{"compound": "Ga5P2As2Sb", "space_group": "#119", "method": "PET-OMat-S (machine-learned potential)", "lowest optical phonon at the zone centre (negative if imaginary) [cm⁻¹]": 51.30, "mean lattice thermal conductivity at 300 K [W/(m K)]": 17.38, "lattice thermal conductivity across the c axis at 300 K [W/(m K)]": 20.39, "mean lattice thermal conductivity at 300 K with a single isotope of each element [W/(m K)]": 17.70}